Calculated properties

[PBEsol] 4H-SiC (P63mc), (10-10) surface, 10.7 Å film, hydrogen-capped: valence band maximum below the vacuum level = 4.98 eV
[r²SCAN] β-InSe, 2D sheet, 1L nanosheet: valence band maximum below the vacuum level = 6.30 eV